Simulation summary

| formula | case | method | remark | result |
|---|---|---|---|---|
| silanol-terminated SiO2(101) in the α-cristobalite structure, α_OH = 4.9 OH/nm² (single silanols only) | reaction O-Hf(NEtMe)3* + O3 → O-Hf(NEtMe)2(NMeCHMe-OOOH)* (oxidant's insertion; following O-H* + Hf(NEtMe)4 → O-Hf(NEtMe)3* + HNEtMe; the grafted Hf is bonded to one O and one OH of the surface), 1.63 nm² surface cell | r2SCAN+rVV10 | an electron probably moves on adsorption; its electronic state is in doubt; the surface has already gained unpaired spins | ΔZPE‡ (transition state minus adsorbed state) -0.14 eV; ZPE(adsorbed state before reaction) − ZPE(separated reactants) 0.07 eV |
| Si(111) with a monolayer of H (one on each outermost Si atom) | etch step (*Si)3Si• + BCl3(g) → (*Si)3SiCl + BCl2(g) (the dangling bond taking Cl from BCl3), 1.15 nm² surface cell | r2SCAN+rVV10 | a state is metallic, and so sensitive to the k-mesh | ΔZPE‡ (relative to the adsorbed state) -0.03 eV; ΔE_ZPE of adsorption into the pre-reaction state 0 eV |